Calculated properties

1. Nb13W3 (space group Amm2): r²SCAN net magnetization 0.00 μB per atom
2. Ba17 Cr12 Rh1 S36 (space group P1): HSE volume per atom 23.6 Å3/atom
3. Ruddlesden–Popper Ba3Zr2O7, B_i: r²SCAN (remark: with one O atom pushed out of its site) binding energy Eb of one inserted B atom -3.25 eV, relaxation volume of one B interstitial 17.3 Å^3
4. Fe1 Ga4 Mn3 (space group P4/mmm): r²SCAN mean E_vac for a set of vacancies 0.77 eV
5. LiMnHfSe4 (space group Imma): r²SCAN highest magnetic moment on any atom 3.87 μB, magnetization 0.00 T, FM stabilisation energy against the most favourable competing order -10 meV per magnetic atom
6. As2 O6 Pd1 (space group P-31m): r²SCAN ΔEf -1.09 eV atom⁻¹
7. Mn3Co4Si (space group R-3m), elements: metals: r²SCAN ΔE for the lowest-energy site swap of two unlike atoms 0.01 eV
8. Cu1 Hf1 Si4 Zr1 (space group Cmcm), (151) surface: r²SCAN surface formation energy 1.85 J/m²
9. Na1 Nb1 O6 W1 (space group Imma): HSE net magnetization 0.00 μB per atom
10. K1 Se2 Tl3 (space group C2/m), (401) surface: r²SCAN (remark: perhaps lowered by a distortion) surface formation energy 0.15 J/m²
11. Ti3InC2 MAX phase, dilute limit of Ta doping: r²SCAN enthalpy of dissolution per Ta atom -1.36 eV, Ta dissolution enthalpy under solute-saturated conditions -0.48 eV, Ta impurity relaxation volume Ω_rel 1.5 Å^3
12. calcite-type GaBO3: HSE minimum direct CB1–CB2 splitting near the CBM (HSE06, up to 5 eV) 2.19 eV
13. H3 Ta5 (space group P1): r²SCAN calculated band gap 0.00 eV
14. Ir1 Os1 Sc2 (space group Fm-3m): r²SCAN net magnetization 0.00 μB per atom
15. Ba1 P16 Pt16 Y15 (space group Fmm2), temperature: 1200: PET-MAD, by classical dynamics at 300 K linear expansion coefficient α at 300 K from uMLIP molecular dynamics 12.3 ppm/K
16. Mg2Co5B4 (space group Fmmm): r²SCAN ΔE for the lowest-energy site swap of two unlike atoms 2.14 eV